Calculations on BaLa<sub>2</sub>Te<sub>4</sub> in Pnma with r²SCAN yield a bulk modulus of 34 GPa.

With r²SCAN, we obtain for BiSr<sub>2</sub> in I4/mmm a bulk modulus of 27 GPa.

Calculations on HfO<sub>3</sub>Zn in R-3c with r²SCAN yield a bulk modulus of 204 GPa.

Calculations on FePb<sub>31</sub>Se<sub>32</sub> in Pm-3m with r²SCAN+rVV10 yield a bulk modulus of 55 GPa.

With r²SCAN, we obtain for Gd8Lu7IrO24 in P-1 a bulk modulus of 165 GPa.

With r²SCAN, we obtain for Cu<sub>12</sub>IrO<sub>16</sub>P<sub>3</sub> in P1 a bulk modulus of 82 GPa.

Calculations on Cs<sub>2</sub>HgTe in Fm-3m with r²SCAN yield a bulk modulus of 13 GPa.

Calculations on B<sub>5</sub>O<sub>9</sub>Y in P2<sub>1</sub>/c with r²SCAN yield a bulk modulus of 94 GPa.

With r²SCAN, we obtain for Cd<sub>5</sub>Mg in P-62m a bulk modulus of 50 GPa.

Calculations on GeIn<sub>2</sub>MgN<sub>4</sub> in I-42m with r²SCAN yield a bulk modulus of 149 GPa.

Calculations on Cd<sub>2</sub>InPt in P6<sub>3</sub>/mmc with r²SCAN+rVV10 yield a bulk modulus of 107 GPa.

With r²SCAN, we obtain for Ba<sub>4</sub>LiO<sub>12</sub>Ta<sub>3</sub> in Im-3m a bulk modulus of 137 GPa.

With r²SCAN+rVV10, we obtain for As<sub>2</sub>Ge<sub>2</sub>Te<sub>5</sub> in P-3m1 a bulk modulus of 39 GPa.

With PBEsol, we obtain for Be<sub>15</sub>Hf<sub>6</sub>Ni<sub>8</sub> in Fm-3m a bulk modulus of 157 GPa.

Calculations on NdO<sub>32</sub>Zr<sub>15</sub> in P1 with PBEsol yield a bulk modulus of 184 GPa.

Calculations on Ga<sub>4</sub>Sb<sub>2</sub>SnTe in I-4 with r²SCAN+rVV10 yield a bulk modulus of 51 GPa.

With r²SCAN, we obtain for Ga<sub>4</sub>Mn<sub>3</sub> in P4/mmm a bulk modulus of 80 GPa.

With r²SCAN+rVV10, we obtain for La<sub>7</sub>Ru<sub>3</sub> in Pnma a bulk modulus of 42 GPa.

Calculations on Al<sub>2</sub>SeTe<sub>2</sub> in Imm2 with r²SCAN yield a bulk modulus of 26 GPa.

With r²SCAN, we obtain for N<sub>6</sub>Sr<sub>5</sub>Ti<sub>2</sub> in P-1 a bulk modulus of 80 GPa.

With r²SCAN, we obtain for B<sub>2</sub>Co<sub>5</sub>Mn<sub>2</sub>Si in P4/mbm a bulk modulus of 235 GPa.

Calculations on Cl<sub>24</sub>CrRh<sub>7</sub>Se<sub>36</sub> in P1 with r²SCAN+rVV10 yield a bulk modulus of 17 GPa.

Calculations on AuGa<sub>3</sub>K in I4mm with r²SCAN+rVV10 yield a bulk modulus of 55 GPa.

With r²SCAN, we obtain for Ba<sub>3</sub>O<sub>8</sub>Tc<sub>2</sub> in R-3m a bulk modulus of 75 GPa.

With r²SCAN+U+rVV10, we obtain for perovskite HoO<sub>3</sub>V a bulk modulus of 212 GPa.

Calculations on AlB<sub>2</sub>Ir<sub>5</sub>Mg<sub>2</sub> in P4/mbm with r²SCAN yield a bulk modulus of 235 GPa.

Calculations on CaTiGeO5 in C2/c with r²SCAN yield a bulk modulus of 123 GPa.

With r²SCAN+U, we obtain for Fe<sub>2</sub>O<sub>5</sub>P in C2/c a bulk modulus of 166 GPa.

Calculations on NiRh<sub>2</sub> in Immm with r²SCAN yield a bulk modulus of 238 GPa.

Calculations on Bi<sub>2</sub>OSr<sub>3</sub> in Cmcm with r²SCAN+rVV10 yield a bulk modulus of 39 GPa.

Calculations on AgSc<sub>4</sub>Zn<sub>3</sub> in R-3m with r²SCAN yield a bulk modulus of 84 GPa.

With r²SCAN, we obtain for AlNOZn in Pmc2<sub>1</sub> a bulk modulus of 172 GPa.